Simulation summary

Calculations on ordered AlP0.5Sb0.5 (space group R3m) with PET-OMat-S (machine-learned potential) yield a V/N of 25.3 Å³ per atom. Calculations on h-BN (-3% uniaxial strain along [11-20], other dimensions held) with PBE0@PBE (remark: doubtful: the step to a band edge, which was taken from another method's bands, may not hold here) yield a calculated band gap Eg of 5.64 eV. As measured, unstrained BN (hexagonal (α-BN), P63/mmc) has a band gap of 6.0 eV (approximate).